Calculated properties

amorphous SiO2 with 4.1 OH per nm², reaction O-[C3H9Si]* + MoCl5 → O-MoCl4* + [C3H9Si]Cl at a full inhibitor layer of (dimethylamino)trimethylsilane (bound by SiMe3(NMe2) + H* → SiC3H9* + C2H7N; 2.8 per nm²), less one molecule per cell,, 1.45 nm² cell by r²SCAN+rVV10 (remark: an unconfirmed saddle; one patch of a glass that a learned potential made; the slab has a lower form) => reacting Si-Cl distance at the transition state 3.50 Å, reacting Mo-O distance at the transition state 2.08 Å, reacting Si-O distance at the transition state 2.91 Å, reacting Mo-Cl distance at the transition state 2.34 Å